MoSi2 (I4/mmm, tetragonal), point defect B(i) by RPBE (remark: not checked against measurements; may not be converged with the cell's size) -> ΔEf relative to the most stable B site (Mo-rich limit set by E_f = 0 for a native defect) 2.02 eV, ΔEf relative to the most stable B site (Si-rich limit set by E_f = 0 for a native defect) 0.00 eV, formation energy relative to the most stable B site, at the midpoint of the chemical potential range 0.68 eV